First-principles data

compound & symmetry & method & maximum absolute site-projected moment within Ce spheres [Bohr magnetons] \\
\hline
Li3CeBr6 & C2 & hybrid DFT (HSE06) & 0.99 \\